InGaN2 [#156] was studied in MACE-MPA-0 (machine-learned potential), where its lowest Γ-point phonon frequency excluding acoustic modes (imaginary reported as negative) equals 101.5 cm⁻¹.

Ni3AgCuIn [P-6m2] was studied in PET-OMat-S (machine-learned potential), where its lowest Γ-point phonon frequency excluding acoustic modes (imaginary reported as negative) equals -80.70 cm⁻¹.

GeSi3 [#31] (-0.75% biaxial strain parallel to (001)) was studied in PBEsol, where its lowest Γ-point phonon frequency excluding acoustic modes (imaginary reported as negative) equals 94.67 cm⁻¹.

Al3InP4 [#215] was studied in GFN1-xTB (tight binding), where its lowest Γ-point phonon frequency excluding acoustic modes (imaginary reported as negative) equals 78.35 cm⁻¹.

TiSi [Cmmm] (+2% uniaxial strain along [010]) was studied in MACE-MPA-0 (machine-learned potential), where its lowest Γ-point phonon frequency excluding acoustic modes (imaginary reported as negative) equals 135.8 cm⁻¹.

Within PBEsol, Li2InSn [#225] (at a pressure of 8 GPa) is found to have a lowest Γ-point phonon frequency excluding acoustic modes (imaginary reported as negative) of 111.4 cm⁻¹.

Within MACE-MPA-0 (machine-learned potential), Cu2InGaO4 [#12] (at a pressure of 2.5 GPa) is found to have a lowest Γ-point phonon frequency excluding acoustic modes (imaginary reported as negative) of 84.41 cm⁻¹.

InTe [P63/mmc] was studied in PBEsol+D3, where its lowest Γ-point phonon frequency excluding acoustic modes (imaginary reported as negative) equals 18.37 cm⁻¹.

Within PBEsol, Zn2SeS [#156] (uniaxial strain ∥ [11-20]: -2%) is found to have a lowest Γ-point phonon frequency excluding acoustic modes (imaginary reported as negative) of 44.00 cm⁻¹, an ε_∞ (isotropic average) of 6.644 and an orientationally averaged refractive index in the long-wavelength limit of 2.578.

ZrPdS4 [#10] (+2.4% biaxial strain parallel to (100)) was studied in LDA, where its lowest Γ-point phonon frequency excluding acoustic modes (imaginary reported as negative) equals -108.7 cm⁻¹.

RhCoAl2 [P4/mmm] (+0.75% uniaxial strain along [100]) was studied in RPBE, where its lowest Γ-point phonon frequency excluding acoustic modes (imaginary reported as negative) equals 156.4 cm⁻¹.

NbV [Cmmm] (+1.5% shear strain between [100] and [001]) was studied in PBEsol, where its lowest Γ-point phonon frequency excluding acoustic modes (imaginary reported as negative) equals 152.4 cm⁻¹.

Within optB88-vdW, 1T-TiSe2 (at a pressure of 1.5 GPa) is found to have a lowest Γ-point phonon frequency excluding acoustic modes (imaginary reported as negative) of 135.7 cm⁻¹.

SiSn [C2/c] (+0.5% biaxial strain in the (001) plane) was studied in GFN1-xTB (tight binding), where its lowest Γ-point phonon frequency excluding acoustic modes (imaginary reported as negative) equals 21.53 cm⁻¹.

When unstrained Y2O3 (Ia-3) is measured, the electronic permittivity is 3.64. Within PBE, Y2O3 [P6/mmm] (on the lattice of La2O3) is found to have a lowest Γ-point phonon frequency excluding acoustic modes (imaginary reported as negative) of -144.2 cm⁻¹ and an ε_∞ (isotropic average) of 3.501.

NiAg7 [Cmmm] was studied in EAM (force field), where its lowest Γ-point phonon frequency excluding acoustic modes (imaginary reported as negative) equals 60.88 cm⁻¹.